Relaxed structures from a DFT study of Hf on Al's site next to Hf on Al's site in AlN (P63mc)

They can include metastable forms and reference structures, such as a clean host or a free molecule. Learned potentials proposed many of the starting structures, and made any amorphous part.

A periodic cell (Al148Hf2N150, charge +1, net moment 1 μB), relaxed in DD-r2SCAN (23.6% exact exchange):
300
Lattice="15.468 0 0 -7.734 13.3956 0 0 0 14.8518" pbc="T T T"
Al 0.005 1.781 0.002
Al 9.274 1.777 -0.001
Al 12.374 1.781 0.01
Al -1.542 4.462 0.011
Al 1.554 4.468 -0.001
Al 7.722 4.466 -0.001
Al 10.828 4.466 0.019
Al 3.095 7.146 -0.001
Al 6.18 7.147 0.001
Al 9.275 7.148 0.01
Al -3.095 7.151 0.011
Al 0.011 7.151 0
Al -4.643 9.832 0.002
Al -1.542 9.83 -0.001
Al 1.548 9.825 -0.001
Al 4.638 9.823 0
Al 7.728 9.826 0.002
Al -6.188 12.503 -0.001
Al 3.092 12.497 0.001
Al 6.186 12.498 0.002
N 0.004 1.78 1.887
N 3.092 1.785 1.888
N 6.183 1.785 1.886
N 9.273 1.774 1.881
N 12.373 1.784 1.906
N -1.542 4.461 1.905
N 1.554 4.469 1.885
N 4.638 4.466 1.885
N 7.719 4.466 1.881
N 10.828 4.466 1.928
N 3.094 7.147 1.888
N 6.181 7.147 1.889
N 9.277 7.146 1.906
N -3.095 7.152 1.905
N 0.011 7.152 1.884
N -4.645 9.831 1.887
N -1.54 9.829 1.885
N 1.548 9.825 1.888
N 4.639 9.823 1.89
N 7.728 9.825 1.889
N -6.189 12.503 1.889
N -3.096 12.503 1.888
N -0.001 12.501 1.885
N 3.092 12.497 1.889
N 6.185 12.498 1.889
Al 9.253 3.557 2.442
Al -1.531 6.261 2.447
Al 1.55 0.89 2.474
Al 4.637 0.892 2.472
Al 7.725 0.887 2.47
Al 10.817 0.884 2.464
Al 13.929 0.884 2.466
Al 0.02 3.564 2.457
Al 3.097 3.571 2.47
Al 6.177 3.568 2.47
Al 12.385 3.565 2.481
Al 7.72 6.248 2.464
Al 1.552 6.254 2.472
Al 4.636 6.251 2.471
Al 10.826 6.266 2.481
Al 0.004 8.936 2.472
Al 3.093 8.931 2.473
Al 6.183 8.932 2.474
Al 9.276 8.943 2.466
Al -3.092 8.953 2.457
Al -4.642 11.615 2.474
Al -1.547 11.615 2.47
Al 1.543 11.608 2.471
Al 4.638 11.607 2.474
Al 7.733 11.61 2.472
N 9.233 3.545 4.316
N 0.031 3.56 4.341
N -1.523 6.266 4.328
N -3.09 8.965 4.341
N 1.549 0.89 4.365
N 4.635 0.891 4.363
N 7.72 0.886 4.359
N 10.811 0.884 4.353
N 13.932 0.883 4.355
N 3.099 3.567 4.359
N 6.173 3.565 4.359
N 12.39 3.568 4.409
N 4.635 6.249 4.362
N 7.717 6.243 4.353
N 1.551 6.251 4.363
N 10.831 6.269 4.409
N 0.001 8.936 4.363
N 3.092 8.931 4.364
N 6.184 8.93 4.365
N 9.276 8.947 4.355
N -4.643 11.614 4.365
N -1.549 11.618 4.359
N 1.541 11.607 4.362
N 4.638 11.609 4.365
N 7.734 11.611 4.361
Al 10.771 4.433 4.828
Al 12.372 1.735 4.912
Al 0.006 1.781 4.941
Al 3.094 1.785 4.946
Al 6.178 1.782 4.945
Al 9.262 1.77 4.936
Al -1.484 4.488 4.875
Al 1.566 4.466 4.942
Al 4.636 4.464 4.946
Al 7.71 4.459 4.936
Al 3.095 7.146 4.949
Al 6.172 7.145 4.947
Al -3.044 7.188 4.875
Al 9.235 7.169 4.912
Al -4.643 9.833 4.941
Al -1.538 9.841 4.942
Al 1.548 9.825 4.949
Al 4.637 9.822 4.949
Al 7.725 9.831 4.945
Al -6.189 12.502 4.947
Al -3.095 12.505 4.946
Al -0.004 12.501 4.946
Al 3.086 12.491 4.947
Al 6.188 12.493 4.945
Al 0.017 7.155 4.951
N 10.631 4.353 6.685
N 12.367 1.644 6.799
N 9.255 1.746 6.835
N -0.002 1.782 6.841
N 3.091 1.784 6.84
N 6.177 1.781 6.841
N -1.362 4.527 6.756
N 1.593 4.469 6.836
N 4.636 4.467 6.838
N 7.685 4.465 6.835
N 3.094 7.149 6.839
N 6.152 7.149 6.838
N 0.034 7.165 6.844
N 9.153 7.21 6.799
N -2.948 7.275 6.756
N -4.646 9.825 6.841
N 1.551 9.823 6.839
N 4.635 9.821 6.839
N 7.714 9.841 6.837
N -1.521 9.863 6.836
N -6.191 12.501 6.841
N -3.097 12.503 6.84
N -0.002 12.5 6.838
N 3.08 12.471 6.838
N 6.191 12.478 6.837
Al 10.797 0.84 7.424
Al 13.941 0.842 7.426
Al 1.551 0.887 7.425
Al 4.633 0.89 7.425
Al 7.712 0.873 7.427
Al 9.169 3.509 7.42
Al 0.089 3.564 7.423
Al 3.112 3.567 7.428
Al 6.158 3.564 7.427
Hf 12.409 3.63 7.393
Al -1.5 6.279 7.434
Al 1.562 6.256 7.426
Al 4.624 6.25 7.426
Al 7.672 6.252 7.424
Hf 10.894 6.254 7.393
Al 0.011 8.943 7.426
Al 3.092 8.931 7.424
Al 6.175 8.933 7.423
Al -3.057 9.013 7.423
Al 9.245 8.974 7.426
Al -4.644 11.618 7.425
Al -1.543 11.63 7.428
Al 1.537 11.597 7.426
Al 4.636 11.6 7.423
Al 7.732 11.61 7.428
N 1.544 0.894 9.316
N 4.637 0.892 9.316
N 7.732 0.894 9.319
N 10.826 0.891 9.319
N 13.921 0.888 9.318
N 0.001 3.575 9.315
N 3.096 3.569 9.319
N 6.186 3.571 9.319
N 9.286 3.576 9.312
N 1.55 6.25 9.32
N 4.638 6.249 9.318
N -1.536 6.258 9.336
N 7.731 6.253 9.319
N -3.091 8.931 9.315
N 0 8.936 9.32
N 3.092 8.931 9.317
N 6.186 8.93 9.317
N 9.276 8.934 9.318
N -4.642 11.609 9.316
N -1.549 11.615 9.319
N 1.542 11.61 9.318
N 4.639 11.61 9.317
N 7.734 11.61 9.319
N 12.386 3.556 9.442
N 10.819 6.271 9.442
Al 0.001 1.784 9.907
Al 3.093 1.784 9.903
Al 6.182 1.784 9.903
Al 9.277 1.78 9.91
Al 1.557 4.467 9.908
Al 4.639 4.465 9.906
Al 7.726 4.467 9.91
Al 3.095 7.146 9.903
Al 6.176 7.146 9.905
Al 0.017 7.155 9.912
Al -4.643 9.827 9.907
Al -1.541 9.833 9.908
Al 1.549 9.825 9.903
Al 4.638 9.823 9.902
Al 7.726 9.829 9.907
Al -6.188 12.503 9.903
Al -3.096 12.504 9.903
Al -0.001 12.503 9.906
Al 3.089 12.494 9.905
Al 6.187 12.494 9.907
Al 12.377 1.739 9.953
Al -1.511 4.485 9.963
Al 10.812 4.457 9.982
Al -3.059 7.167 9.963
Al 9.24 7.171 9.953
N -0.003 1.787 11.797
N 3.092 1.786 11.791
N 6.185 1.786 11.791
N 9.281 1.789 11.799
N 12.374 1.774 11.825
N -1.538 4.471 11.832
N 1.547 4.465 11.796
N 4.64 4.466 11.793
N 7.736 4.466 11.799
N 10.821 4.462 11.843
N 0.003 7.147 11.802
N 3.094 7.146 11.792
N 6.185 7.144 11.794
N -3.085 7.15 11.832
N 9.27 7.152 11.825
N -4.642 9.822 11.797
N -1.548 9.825 11.796
N 1.547 9.825 11.792
N 4.64 9.824 11.791
N 7.732 9.824 11.795
N -6.189 12.503 11.792
N -3.096 12.503 11.791
N 0 12.503 11.793
N 3.092 12.502 11.794
N 6.186 12.502 11.795
Al 1.548 0.892 12.377
Al 4.638 0.893 12.377
Al 7.729 0.892 12.377
Al 10.822 0.885 12.394
Al 13.927 0.886 12.395
Al 0.01 3.569 12.396
Al 3.096 3.57 12.377
Al 6.183 3.57 12.377
Al 9.271 3.567 12.406
Al 12.378 3.566 12.402
Al -1.535 6.259 12.411
Al 1.552 6.252 12.38
Al 4.638 6.252 12.378
Al 7.723 6.252 12.394
Al 10.823 6.259 12.402
Al -3.092 8.943 12.397
Al 0.003 8.936 12.38
Al 3.094 8.931 12.377
Al 6.184 8.931 12.379
Al 9.276 8.94 12.395
Al -4.642 11.613 12.377
Al -1.548 11.614 12.377
Al 1.545 11.609 12.378
Al 4.639 11.608 12.379
Al 7.734 11.61 12.379
N 1.547 0.892 14.265
N 4.638 0.893 14.265
N 7.73 0.892 14.263
N 10.826 0.89 14.278
N 13.922 0.891 14.28
N 0.004 3.57 14.281
N 3.094 3.571 14.265
N 6.183 3.57 14.263
N 9.278 3.572 14.291
N 12.374 3.571 14.291
N -1.544 6.254 14.294
N 1.55 6.252 14.266
N 4.639 6.251 14.266
N 7.73 6.253 14.278
N 10.826 6.253 14.291
N -3.094 8.936 14.281
N 0.001 8.934 14.266
N 3.093 8.931 14.266
N 6.185 8.931 14.267
N 9.279 8.933 14.28
N -4.642 11.612 14.265
N -1.549 11.612 14.265
N 1.545 11.61 14.266
N 4.639 11.609 14.267
N 7.733 11.61 14.267
Al 3.093 1.785 14.85
Al 6.183 1.785 14.848
Al 4.638 4.465 14.849
Al -3.095 12.504 14.85
Al -0.002 12.502 14.849

A periodic cell (Al148Hf2N150, net moment 2 μB), relaxed in DD-r2SCAN (23.6% exact exchange):
300
Lattice="15.468 0 0 -7.734 13.3956 0 0 0 14.8518" pbc="T T T"
Al -0.045 1.798 0.006
Al 9.384 1.799 0.011
Al 12.394 1.794 0.007
Al 2.929 1.881 0.018
Al -1.56 4.472 0.003
Al 1.514 4.498 0.006
Al 7.741 4.5 0
Al 10.829 4.474 0.001
Al -3.101 7.139 0.001
Al 0.003 7.123 0.007
Al 9.279 7.145 0.004
Al 3.086 7.152 0.002
Al -1.506 9.728 0.011
Al -4.668 9.799 0
Al 1.561 9.805 0.002
Al 4.643 9.822 -0.001
Al 3.116 12.499 0.001
Al 6.176 12.505 0.002
N -0.006 1.791 1.899
N 3.085 1.791 1.901
N 9.297 1.787 1.902
N 12.38 1.791 1.898
N -1.552 4.468 1.894
N 1.539 4.468 1.899
N 4.637 4.467 1.894
N 7.738 4.472 1.893
N 10.827 4.467 1.893
N -3.096 7.144 1.894
N -0.001 7.136 1.898
N 3.091 7.142 1.895
N 6.187 7.144 1.892
N 9.281 7.144 1.895
N -4.645 9.816 1.893
N -1.539 9.808 1.902
N 1.551 9.814 1.897
N 4.642 9.822 1.892
N 7.734 9.824 1.892
N -6.191 12.504 1.894
N 0.022 12.49 1.906
N 3.104 12.503 1.897
N 6.187 12.506 1.895
N 6.213 1.8 1.986
N -3.093 12.472 1.987
Al 1.54 0.892 2.487
Al 4.649 0.888 2.501
Al 7.76 0.877 2.512
Al 10.841 0.89 2.486
Al 13.921 0.893 2.484
Al -0.007 3.576 2.481
Al 3.091 3.579 2.487
Al 6.192 3.595 2.497
Al 9.281 3.574 2.482
Al 12.373 3.575 2.48
Al -1.55 6.251 2.48
Al 1.546 6.251 2.484
Al 4.639 6.255 2.477
Al 7.734 6.256 2.479
Al 10.826 6.252 2.479
Al -3.095 8.928 2.482
Al 0.009 8.92 2.486
Al 3.099 8.927 2.478
Al 6.188 8.93 2.475
Al 9.277 8.927 2.479
Al -4.658 11.593 2.498
Al -1.52 11.594 2.512
Al 1.565 11.599 2.484
Al 4.646 11.607 2.478
Al 7.73 11.609 2.477
N 1.545 0.892 4.377
N 4.634 0.896 4.39
N 7.746 0.886 4.394
N 10.832 0.892 4.374
N 13.92 0.892 4.371
N -0.004 3.574 4.369
N 3.093 3.574 4.377
N 6.188 3.583 4.386
N 9.28 3.572 4.373
N 12.373 3.573 4.369
N -1.549 6.252 4.369
N 1.547 6.252 4.371
N 4.64 6.253 4.368
N 7.734 6.252 4.37
N 10.827 6.251 4.368
N -3.095 8.931 4.373
N 0.003 8.926 4.374
N 3.097 8.928 4.368
N 6.188 8.929 4.366
N 9.28 8.929 4.37
N -4.65 11.603 4.386
N -1.535 11.602 4.394
N 1.555 11.605 4.376
N 4.644 11.607 4.368
N 7.732 11.609 4.368
Al -0.004 1.788 4.952
Al 3.091 1.787 4.963
Al 6.189 1.788 4.953
Al 9.288 1.787 4.962
Al 12.377 1.788 4.954
Al -1.55 4.466 4.953
Al 1.543 4.467 4.952
Al 4.64 4.47 4.959
Al 7.736 4.469 4.961
Al 10.828 4.467 4.953
Al -3.095 7.143 4.953
Al -0.001 7.141 4.954
Al 3.094 7.144 4.953
Al 6.187 7.145 4.951
Al 9.28 7.144 4.952
Al -4.643 9.82 4.961
Al -1.544 9.816 4.962
Al 1.552 9.818 4.954
Al 4.643 9.822 4.952
Al 7.733 9.823 4.951
Al -6.192 12.5 4.959
Al -3.095 12.5 4.953
Al 0.011 12.496 4.971
Al 3.1 12.5 4.954
Al 6.187 12.501 4.953
N -0.005 1.789 6.838
N 12.375 1.788 6.842
N -1.55 4.466 6.841
N 1.542 4.467 6.838
N 4.641 4.468 6.847
N 7.734 4.466 6.85
N 10.828 4.467 6.841
N -3.095 7.143 6.841
N -0.002 7.142 6.842
N 3.093 7.144 6.841
N 6.187 7.145 6.841
N 9.281 7.144 6.842
N -4.642 9.822 6.85
N 1.55 9.819 6.841
N 4.642 9.822 6.841
N 7.733 9.823 6.841
N -6.19 12.5 6.847
N 3.098 12.502 6.841
N 6.187 12.502 6.841
N 3.094 1.786 6.855
N 6.187 1.786 6.851
N 9.284 1.787 6.85
N -1.546 9.819 6.85
N -3.094 12.502 6.851
N 0.004 12.5 6.86
Al 1.538 0.893 7.418
Al 4.643 0.891 7.438
Al 7.735 0.896 7.43
Al 10.832 0.891 7.424
Al 13.92 0.893 7.424
Al -0.003 3.574 7.423
Al 3.089 3.579 7.418
Al 6.186 3.572 7.431
Al 9.284 3.575 7.426
Al 12.373 3.573 7.426
Al -1.549 6.251 7.426
Al 1.546 6.252 7.424
Al 4.64 6.255 7.426
Al 7.733 6.254 7.426
Al 10.827 6.251 7.426
Al -3.095 8.926 7.426
Al 0.004 8.927 7.424
Al 3.096 8.929 7.426
Al 6.187 8.93 7.427
Al 9.277 8.929 7.426
Al -4.641 11.61 7.43
Al -1.549 11.606 7.43
Al 1.556 11.604 7.423
Al 4.643 11.608 7.426
Al 7.731 11.607 7.426
N 1.531 0.892 9.298
N 4.643 0.891 9.348
N 7.736 0.897 9.324
N 10.834 0.889 9.31
N 13.918 0.892 9.312
N -0.005 3.575 9.311
N 3.086 3.586 9.298
N 6.185 3.572 9.327
N 9.284 3.577 9.311
N 12.372 3.574 9.315
N -1.549 6.252 9.315
N 1.546 6.254 9.312
N 4.64 6.256 9.314
N 7.732 6.255 9.314
N 10.826 6.252 9.316
N -3.097 8.925 9.311
N 0.006 8.927 9.31
N 3.097 8.929 9.315
N 6.187 8.93 9.317
N 9.276 8.93 9.314
N -4.641 11.611 9.327
N -1.549 11.605 9.324
N 1.559 11.602 9.307
N 4.643 11.607 9.315
N 7.73 11.607 9.314
Al -0.008 1.79 9.896
Al 3.067 1.801 9.864
Al 6.197 1.792 9.918
Al 9.295 1.791 9.888
Al 12.376 1.788 9.897
Al -1.55 4.467 9.9
Al 1.539 4.47 9.896
Al 4.63 4.471 9.891
Al 7.74 4.471 9.893
Al 10.828 4.467 9.901
Al -3.095 7.142 9.901
Al -0.001 7.142 9.897
Al 3.092 7.145 9.899
Al 6.186 7.146 9.901
Al 9.28 7.145 9.899
Al -4.643 9.815 9.893
Al -1.545 9.808 9.888
Al 1.55 9.819 9.899
Al 4.641 9.823 9.901
Al 7.732 9.824 9.901
Al -6.198 12.509 9.891
Al -3.094 12.49 9.918
Al 0.015 12.494 9.875
Al 3.099 12.501 9.899
Al 6.185 12.504 9.899
N 3.039 1.817 11.725
N 0.034 12.482 11.749
N -0.017 1.795 11.783
N 6.206 1.798 11.844
N 9.307 1.794 11.767
N 12.378 1.792 11.784
N -1.554 4.469 11.79
N 1.53 4.475 11.783
N 4.62 4.475 11.777
N 7.746 4.477 11.779
N 10.828 4.468 11.792
N -3.096 7.142 11.792
N -0.004 7.138 11.785
N 3.088 7.146 11.788
N 6.185 7.144 11.792
N 9.281 7.144 11.787
N -4.645 9.807 11.779
N -1.541 9.796 11.767
N 1.55 9.815 11.789
N 4.641 9.823 11.791
N 7.733 9.825 11.792
N -6.206 12.515 11.777
N -3.095 12.48 11.844
N 3.102 12.503 11.789
N 6.183 12.506 11.788
Al 4.582 0.926 12.284
Al 7.79 0.855 12.332
Al -1.486 11.579 12.332
Al 1.527 0.905 12.368
Al 10.843 0.893 12.375
Al 13.916 0.896 12.373
Al -0.01 3.578 12.373
Al 3.073 3.583 12.368
Al 6.183 3.626 12.351
Al 9.283 3.572 12.371
Al 12.372 3.574 12.374
Al -1.55 6.252 12.374
Al 1.542 6.254 12.373
Al 4.633 6.259 12.377
Al 7.736 6.258 12.375
Al 10.825 6.252 12.375
Al -3.092 8.928 12.371
Al 0.007 8.917 12.375
Al 3.097 8.927 12.378
Al 6.186 8.931 12.378
Al 9.276 8.925 12.375
Al -4.689 11.585 12.351
Al 1.569 11.597 12.381
Al 4.644 11.608 12.378
Al 7.723 11.612 12.377
N 4.322 1.076 14.097
N 7.987 0.818 14.198
N 6.174 3.715 14.223
N -1.355 11.427 14.198
N -4.77 11.549 14.223
N 1.462 0.902 14.264
N 10.89 0.89 14.266
N 13.91 0.893 14.265
N -0.019 3.583 14.27
N 3.043 3.64 14.264
N 9.284 3.58 14.269
N 12.37 3.577 14.269
N -1.553 6.252 14.269
N 1.541 6.261 14.265
N 4.627 6.281 14.266
N 7.741 6.272 14.265
N 10.824 6.253 14.268
N -3.099 8.924 14.269
N 0.033 8.878 14.266
N 3.104 8.926 14.267
N 6.187 8.93 14.267
N 9.266 8.914 14.265
N 1.604 11.576 14.27
N 4.649 11.603 14.267
N 7.702 11.606 14.266
Hf 6.196 1.65 14.728
Hf -2.971 12.562 14.728
Al 4.611 4.505 14.85
Al 6.185 7.149 14.849
Al 7.729 9.823 14.849
Al -6.236 12.507 14.85
Al 0.062 12.466 14.85

A periodic cell (Al148Hf2N150, charge -1, net moment 1 μB), relaxed in DD-r2SCAN (23.6% exact exchange):
300
Lattice="15.468 0 0 -7.734 13.3956 0 0 0 14.8518" pbc="T T T"
Al 0.003 1.8 0.004
Al 3.084 1.791 0.003
Al 6.16 1.813 0.004
Al 4.645 4.439 0.008
Al -1.551 4.467 0.003
Al 1.536 4.455 0.004
Al 7.72 4.48 0.001
Al 3.121 7.028 0.014
Al 6.179 7.147 0.003
Al 9.274 7.148 0
Al -4.661 9.828 0.001
Al 4.599 9.847 -0.001
Al 7.727 9.828 0.003
Al -6.163 12.512 0.008
Al -3.131 12.512 0.004
Al 6.301 12.537 0.014
N 0.006 1.789 1.897
N 3.094 1.785 1.895
N 6.187 1.783 1.898
N 9.283 1.792 1.894
N 12.388 1.806 1.892
N 4.643 4.449 1.901
N -1.545 4.464 1.895
N 1.547 4.458 1.897
N 7.73 4.464 1.895
N 10.827 4.468 1.892
N -3.096 7.143 1.892
N -0.01 7.122 1.892
N 3.106 7.111 1.908
N 6.192 7.132 1.901
N 9.281 7.144 1.894
N -4.642 9.827 1.895
N -1.551 9.818 1.894
N 4.672 9.805 1.939
N 7.747 9.825 1.901
N -6.172 12.508 1.901
N -3.091 12.504 1.898
N 0.008 12.497 1.885
N 6.222 12.508 1.908
N 1.545 9.734 2.053
N 3.17 12.549 2.053
Al 1.601 11.578 2.447
Al 1.549 0.895 2.481
Al 4.641 0.892 2.478
Al 7.744 0.886 2.475
Al 10.846 0.933 2.509
Al 13.923 0.898 2.482
Al -0.001 3.572 2.48
Al 3.093 3.568 2.481
Al 6.192 3.566 2.482
Al 9.279 3.575 2.474
Al 12.377 3.581 2.477
Al -1.553 6.244 2.477
Al 1.543 6.247 2.482
Al 4.653 6.233 2.487
Al 7.737 6.248 2.477
Al 10.826 6.252 2.474
Al -3.097 8.93 2.474
Al -0.026 8.894 2.509
Al 3.134 8.897 2.528
Al 6.208 8.918 2.484
Al 9.285 8.929 2.477
Al -4.633 11.609 2.482
Al -1.536 11.603 2.475
Al 4.689 11.591 2.528
Al 7.756 11.607 2.487
N 1.549 0.893 4.371
N 4.64 0.893 4.367
N 7.738 0.892 4.369
N 10.833 0.919 4.397
N 13.924 0.896 4.375
N 0 3.572 4.37
N 3.094 3.569 4.371
N 6.191 3.569 4.371
N 9.281 3.576 4.366
N 12.376 3.577 4.37
N -1.55 6.247 4.37
N 1.546 6.247 4.375
N 4.648 6.24 4.378
N 7.74 6.247 4.369
N 10.828 6.251 4.366
N -3.097 8.928 4.366
N -0.02 8.912 4.397
N 3.118 8.91 4.41
N 6.207 8.919 4.382
N 9.287 8.927 4.369
N -4.636 11.607 4.371
N -1.544 11.606 4.369
N 1.55 11.607 4.369
N 4.67 11.598 4.41
N 7.747 11.608 4.378
Al 6.19 1.782 4.946
Al 1.548 9.817 4.928
Al -3.089 12.502 4.946
Al 0.012 12.495 4.944
Al 3.1 12.504 4.928
Al 0.003 1.787 4.953
Al 3.095 1.785 4.953
Al 9.281 1.793 4.956
Al 12.381 1.794 4.964
Al -1.547 4.465 4.953
Al 1.547 4.462 4.953
Al 4.644 4.457 4.955
Al 7.736 4.464 4.952
Al 10.828 4.466 4.95
Al -3.095 7.143 4.95
Al -0.004 7.134 4.964
Al 3.099 7.129 4.966
Al 6.195 7.137 4.956
Al 9.283 7.143 4.952
Al -4.639 9.821 4.952
Al -1.552 9.819 4.956
Al 4.66 9.812 4.971
Al 7.744 9.82 4.956
Al -6.179 12.503 4.955
Al 6.203 12.505 4.966
N 0.004 1.788 6.841
N 3.093 1.786 6.841
N 6.184 1.787 6.832
N 9.281 1.792 6.842
N 12.38 1.791 6.85
N -1.546 4.465 6.843
N 1.547 4.46 6.841
N 4.641 4.46 6.842
N 7.734 4.465 6.841
N 10.828 4.467 6.841
N -3.095 7.143 6.841
N -0.002 7.137 6.85
N 6.191 7.138 6.843
N 9.282 7.144 6.843
N -4.641 9.823 6.841
N -1.552 9.82 6.842
N 1.547 9.82 6.835
N 7.741 9.822 6.843
N -6.182 12.505 6.842
N -3.096 12.505 6.832
N 0.002 12.501 6.84
N 3.097 12.504 6.835
N 3.095 7.132 6.852
N 4.649 9.818 6.858
N 6.198 12.507 6.852
Al 1.548 0.894 7.427
Al 4.64 0.893 7.421
Al 7.732 0.897 7.408
Al 10.828 0.892 7.419
Al 13.926 0.897 7.427
Al 0 3.572 7.427
Al 3.093 3.57 7.427
Al 6.188 3.57 7.424
Al 9.281 3.575 7.426
Al 12.374 3.575 7.428
Al -1.55 6.25 7.428
Al 1.545 6.244 7.427
Al 4.646 6.245 7.427
Al 7.736 6.25 7.43
Al 10.827 6.251 7.428
Al -3.096 8.928 7.426
Al 0.001 8.93 7.419
Al 3.092 8.926 7.419
Al 6.197 8.925 7.426
Al 9.283 8.929 7.43
Al -4.638 11.609 7.424
Al -1.551 11.609 7.408
Al 1.554 11.605 7.419
Al 4.643 11.612 7.419
Al 7.742 11.607 7.427
N 1.545 0.895 9.315
N 4.636 0.895 9.308
N 7.727 0.908 9.286
N 10.826 0.896 9.312
N 13.924 0.9 9.309
N -0.002 3.573 9.316
N 3.091 3.572 9.315
N 6.186 3.574 9.311
N 9.279 3.579 9.312
N 12.371 3.578 9.314
N 1.542 6.244 9.309
N 4.647 6.246 9.31
N -1.553 6.251 9.314
N 7.735 6.252 9.318
N 10.825 6.252 9.318
N -3.1 8.928 9.312
N -0.004 8.93 9.312
N 3.092 8.924 9.31
N 6.197 8.924 9.309
N 9.28 8.929 9.318
N -4.643 11.609 9.311
N -1.564 11.608 9.286
N 1.549 11.608 9.324
N 4.645 11.614 9.31
N 7.741 11.606 9.31
Al -0.024 12.516 9.849
Al 0 1.788 9.903
Al 3.092 1.787 9.901
Al 6.183 1.788 9.894
Al 9.271 1.789 9.887
Al 12.376 1.79 9.894
Al -1.549 4.466 9.902
Al 1.545 4.464 9.903
Al 4.64 4.463 9.9
Al 7.731 4.467 9.902
Al 10.825 4.467 9.904
Al -3.097 7.146 9.904
Al -0.003 7.14 9.894
Al 3.094 7.132 9.886
Al 6.187 7.145 9.907
Al 9.279 7.145 9.906
Al -4.643 9.825 9.902
Al -1.555 9.83 9.887
Al 1.546 9.812 9.905
Al 4.648 9.819 9.877
Al 7.733 9.823 9.907
Al -6.186 12.504 9.9
Al -3.098 12.505 9.894
Al 3.103 12.508 9.905
Al 6.198 12.508 9.886
N 4.661 9.811 11.75
N -0.059 12.536 11.701
N 0.001 1.791 11.791
N 3.087 1.79 11.79
N 6.171 1.796 11.78
N 9.258 1.797 11.769
N 12.383 1.797 11.777
N -1.549 4.466 11.788
N 1.543 4.462 11.791
N 4.636 4.459 11.785
N 7.726 4.47 11.79
N 10.822 4.467 11.793
N -3.098 7.147 11.793
N -0.006 7.131 11.777
N 3.095 7.114 11.759
N 6.184 7.144 11.796
N 9.277 7.146 11.794
N -4.649 9.827 11.79
N -1.568 9.837 11.769
N 1.543 9.8 11.809
N 7.733 9.826 11.796
N -6.184 12.509 11.785
N -3.11 12.511 11.78
N 3.112 12.517 11.809
N 6.214 12.516 11.759
Al 3.136 8.904 12.341
Al 1.493 11.64 12.271
Al 4.685 11.586 12.341
Al 1.543 0.895 12.376
Al 4.633 0.897 12.373
Al 7.717 0.897 12.364
Al 10.818 0.934 12.363
Al 13.92 0.894 12.373
Al -0.004 3.574 12.376
Al 3.09 3.573 12.376
Al 6.182 3.574 12.375
Al 9.271 3.576 12.379
Al 12.372 3.577 12.378
Al 4.639 6.242 12.379
Al -1.552 6.25 12.378
Al 1.545 6.252 12.373
Al 7.729 6.254 12.383
Al 10.823 6.254 12.381
Al -3.102 8.936 12.379
Al -0.041 8.918 12.363
Al 6.187 8.93 12.399
Al 9.275 8.933 12.383
Al -4.645 11.613 12.375
Al -1.559 11.622 12.364
Al 7.741 11.615 12.379
N 1.229 11.793 14.045
N 10.806 1.053 14.216
N 3.252 8.695 14.186
N -0.149 8.869 14.216
N 4.923 11.59 14.186
N 1.545 0.9 14.271
N 4.623 0.903 14.269
N 13.932 0.92 14.27
N 7.683 0.962 14.259
N -0.005 3.575 14.268
N 3.086 3.57 14.271
N 6.181 3.578 14.266
N 9.259 3.611 14.267
N 12.378 3.599 14.265
N -1.568 6.234 14.265
N 1.528 6.228 14.27
N 4.67 6.188 14.269
N 7.73 6.258 14.271
N 10.819 6.256 14.269
N -3.138 8.93 14.267
N 6.198 8.924 14.285
N 9.272 8.93 14.271
N -4.649 11.611 14.266
N -1.632 11.619 14.259
N 7.803 11.615 14.269
Al 9.257 1.823 14.842
Al 12.369 1.818 14.845
Al 10.821 4.471 14.847
Al -3.102 7.147 14.847
Al -0.031 7.132 14.845
Al -1.591 9.826 14.842
Hf 1.711 9.898 14.803
Hf 3.111 12.323 14.803
Al -0.139 12.582 14.845
